1. NaLiO2 in Cmcm, No. 63: r²SCAN (remark: doubtful: it includes the strain energy of another functional's geometry) mixing energy relative to LiO and NaO in the P63/mmc structure 98.53 meV atom⁻¹
2. Na7LiO8 in C2/m, No. 12: GGA-PBEsol (remark: doubtful: the cell and its end members may not have kept one structure) mixing energy relative to LiO and NaO in the P63/mmc structure 43.42 meV atom⁻¹